DFT results

We ran HSE03 on a thin (110)-oriented layer of Sc4Ru3Si (film thickness ~9 Å, plane indexed on the ordered lattice) and found that its work function is 4.05 eV.

When the (100) surface plane of tetragonal Ir3Zn (space group I4/mmm) (7.6 Å slab) is calculated with DFT-PBEsol, the work function is 5.33 eV.

When the (10-10) surface plane of trigonal Zr8NO2 (space group P-3m1) (17.5 Å slab) is calculated with DFT-HSE06, the work function is 3.15 eV.

When the (010) surface plane of orthorhombic RbKPt2O4 (space group Amm2) (9.5 Å slab) is calculated with DFT-PBEsol (remark: doubtful), the work function is 3.61 eV.

When a 2D form of trigonal FeNiTe (space group P-3m1) (1 ML) is calculated with HSE06+D3(BJ) (remark: doubtful), the work function is 4.54 eV.

When the (100) surface plane of tetragonal CaRuB (space group P4/nmm) (9.9 Å slab) is calculated with DFT (LDA), the work function is 3.27 eV.

When the (101) surface of CaSc4Zn5 (space group P4/mmm) (6.6 Å film) is calculated with r2SCAN+D3(BJ), the work function is 3.43 eV.

We ran DFT-PBEsol on the (101) surface plane of tetragonal Rb2TcCl2Br4 (space group I4/mmm) (17.5 Å slab) and found that its work function is 5.12 eV.

We ran r2SCAN+SOC on the (110) surface of PdAg2GaF6 (space group P-1) (6.5 Å film) and found that its work function is 6.45 eV.

We ran v2-sregTM on a thin (100)-oriented layer of Ti3Ru4Al (thickness ≈ 9 Å, indexed as {110} in the underlying cubic cell, Ir substituted for the outermost Al) and found that its work function is 4.76 eV.

We ran DFT-r2SCAN on the (100) surface plane of orthorhombic NbRhAs2 (space group Pnma) (8.5 Å slab) and found that its work function is 4.68 eV.

We ran DFT-HSE06 on the (10-10) surface of Ti6ZnTe2 (space group P-62m) (6.1 Å film) (remark: doubtful) and found that its work function is 3.48 eV.

We ran DFT-PBEsol on a thin (001)-oriented layer of PtNi2 (around 11 Å in thickness) and found that its work function is 5.40 eV.

We ran HSEsol on the (101) surface plane of tetragonal MgSc4Al5 (space group P4/mmm) (6.2 Å slab) and found that its work function is 3.79 eV.

When the (110) surface plane of cubic LaYRuPd (space group F-43m) (9.9 Å slab) is calculated with vdW-DF3-opt1, the work function is 3.44 eV.

We ran BEEF-vdW on the (001) surface of Ti3Cu2Al4 (space group C2/m) (20.3 Å film) and found that its work function is 4.38 eV.

We ran DFT-PBEsol on the (10-10) surface plane of trigonal La3BiSe2 (space group P-3m1) (11.4 Å slab) and found that its work function is 3.02 eV.

We ran DFT-r2SCAN on the (11-20) surface plane of trigonal BaYPt2P2 (space group P-3m1) (10.3 Å slab) and found that its work function is 3.53 eV.

When the (10-10) surface plane of trigonal IrCo (space group P-3m1) (6.9 Å slab) is calculated with DFT-r2SCAN, the work function is 5.10 eV.

When a (11-20) film of NbPtCu (about 9 Å thick, with Li for the outermost Cu) is calculated with DFT-HSE06, the work function is 4.39 eV.

When the (10-10) surface plane of rhombohedral Zr6RuIn (space group R-3) (11.7 Å slab) is calculated with DFT-PBEsol, the work function is 3.64 eV.

When the (10-10) surface plane of hexagonal La3Pt2NiSn3 (space group P-62m) (6.6 Å slab) is calculated with DFT-PBEsol, the work function is 2.79 eV.

When the (110) surface plane of tetragonal TiTaWAl (space group P4mm) (4.6 Å slab) is calculated with r2SCAN+SOC, the work function is 4.90 eV.

When the (110) surface plane of tetragonal MoGeSi (space group P4/mmm) (6.9 Å slab) is calculated with DFT-PBEsol, the work function is 4.31 eV.

When the (10-11) surface plane of rhombohedral Ta3Nb4Co6 (space group R-3m) (8.4 Å slab) is calculated with DFT-PBEsol, the work function is 4.24 eV.

We ran DFT (LDA) on the (100) surface plane of tetragonal CaTiIr2Ge (space group I-4m2) (8.1 Å slab) and found that its work function is 3.98 eV.

We ran DFT (LDA) on the (10-10) surface plane of trigonal BaZrPd2Sb2 (space group P-3m1) (11.8 Å slab) and found that its work function is 4.32 eV.

When the (110) surface of PuTe (space group Fm-3m) (6.5 Å film) is calculated with DFT-PBEsol, the work function is 3.04 eV.

When the (100) surface of Ag4Zn (space group C2/m) (9.5 Å film) is calculated with AM05, the work function is 3.75 eV.

We ran vdW-DF-cx on a (010) film of ScBiS2 (about 7 Å thick ({11-20} on the underlying hexagonal axes), with Lu for the outermost Sc) (remark: doubtful) and found that its work function is 3.61 eV.

We ran DFT-PBEsol on the (100) surface of WCo2Pt (space group I-4m2) (9.1 Å film) and found that its work function is 5.02 eV.

We ran HSE12s on the (110) surface of TiVCrMn (space group P4mm) (4.1 Å film) and found that its work function is 4.16 eV.